DFT results

With GGA-PBEsol, we obtain for trigonal Mg$_{3}$Pb$_{3}$Se$_{5}$Te [No. 156] a theoretical bandgap energy of 0.82 eV.